amorphous SiO2 with 4.1 OH per nm², MoCl5 adsorbed on a full inhibitor layer of 1,2,4-triazole (bound by triazole + OH* → C2H2N3* + H2O; 3.4 per nm²), 1.45 nm² cell by transition-state theory on HSE06-D3(BJ)//r²SCAN+rVV10 (remark: not checked against measurements; one patch of a glass that a learned potential made; the slab has a lower form; with estimated vibrations) => Arrhenius parameter E_a of molecular desorption at 400 °C 1.45 eV, log10 of the first-order rate constant for molecular desorption in s⁻¹ at 250 °C 4.6, log10 of the first-order rate constant for molecular desorption in s⁻¹ at 400 °C 7.7, log10 of the first-order rate constant for molecular desorption in s⁻¹ at 550 °C 9.7
low-density amorphous InGaZnO₄ (5.53 g/cm³), H atom (neighbours Zn at 1.75 Å (which has 3 O), Zn at 1.82 Å (3 O); nearest O at 2.48 and 2.60 Å) at interstitial H (charge 0; as H on metal; nearest metals Zn at 1.7 Å, Zn at 1.8 Å, Ga at 3.1 Å, Zn at 3.4 Å and Ga at 3.6 Å) by r²SCAN (remark: a learned potential made the glass; the structure isn't a minimum in HSE06; this form is never the stable one in HSE06) => A_iso(¹H) 559 MHz, ¹H A-tensor principal value (smallest by absolute value) 557 MHz, ¹H A-tensor principal value (middle by absolute value) 558 MHz, ¹H HFCC (largest-magnitude principal component) 562 MHz
reaction RuO(dmbd)* → RuO* + dmbd* on Ru(10-11), dmbd: 2,3-dimethylbutadiene by harmonic transition-state theory on r²SCAN+rVV10//rev-vdW-DF2 (remark: the same calculation in rev-vdW-DF2 missed its lab check on barriers; the barrier may be far too high, as the path may not begin at the reactant's lowest pose; an earlier saddle may be higher; only an estimate, as no saddle converged) => log10(k_1/s⁻¹), forward step, T = 200 °C -2.4, log10(k_1/s⁻¹), forward step, T = 300 °C 0.3, log10(k_1/s⁻¹), forward step, T = 400 °C 2.2, log10(k_rev/s⁻¹) at 300 °C, per site at unit coverages -0.3
amorphous HfO₂ surface bearing 6.7 OH groups per nm², tricarbonyl(trimethylenemethane)ruthenium adsorbed, 1.19 nm² cell by r²SCAN+rVV10 (remark: not checked against measurements; one patch of a glass that a learned potential made) => molecular adsorption energy (negative if bound) -0.86 eV